DFT results

HISS predicts that SrRuIrAs2 in I-4m2 has an electronic DOS in a window of about ±0.2 eV centered on the Fermi energy of 0.264 states/eV per atom.
optB88-vdW predicts that cubic CdMg3 in Pm-3m has an electronic DOS in a window of about ±0.2 eV centered on the Fermi energy of 0.418 states/eV per atom.